crystal; space group; method; magnetization M [μ_B/atom]; measured
tetragonal Mg2 O4 Zr1; P4_122, #91; r²SCANh; 0.00; -
Ca3Ga2Sn2SiO12; I41/acd; HSE06; 0.00; -
cubic Gd1 Rh1; Pm-3m, #221; r2SCAN; 3.48; Gd1 Rh1 (phase not stated): saturation moment per atom 3.3 μB (4.2 K)
trigonal Mg4 O9 Sb2; P-3c1, #165; r2SCAN; 0.00; -
monoclinic C1 O1 Zr2; C2/c, #15; r2SCAN; 0.00; -
tetragonal As4 Be2 Pb1 Si1; I-4, #82; r2SCAN; 0.00; -
orthorhombic Co2 Mn1 Y2; Immm, #71; r2SCAN; 0.00; -
monoclinic Bi2 O2 S3 Sr2; C2/m, #12; r²SCAN+rVV10; 0.00; -
Pd4GeSb; Pnma; r2SCAN; 0.00; -
orthorhombic Au1 Pt8; Immm, #71; r²SCAN+rVV10; 0.00; -
double perovskite Sr2ScNbO6; P2_1/c, #14; r2SCAN; 0.00; -
Ca3Ga2O6; I4/mmm; r²SCAN+rVV10; 0.00; -
tetragonal Ag1 Cd1 Cu1 Si1 Te4; I-4, #82; HSE06; 0.00; -
orthorhombic Be1 Hf3 N1; Cmcm, #63; r2SCAN; 0.00; -
monoclinic Mo2 Ta5 W5; C2/m, #12; r2SCAN; 0.00; -
BaCu2Ga; P63/mmc; r2SCAN; 0.00; -
TiNiSb; F-43m; r²SCAN+rVV10; 0.00; -
CaPdBi; Pnma; r²SCAN+rVV10; 0.00; -
monoclinic HfMo2O8 (hafnium molybdate); C2/m, #12; r²SCAN+rVV10; 0.00; -
La5N4H; C2/m; r²SCAN+rVV10; 0.00; -
Ag5Sn3; Cmcm; r2SCAN; 0.00; -
cubic Fe7 Si1; Fm-3m, #225; r2SCAN; 2.33; -
orthorhombic In4 P1 Sb3; Pmm2, #25; HSE06; 0.00; -
orthorhombic Bi1 Ca2 F1; Cmcm, #63; HSE06; 0.00; -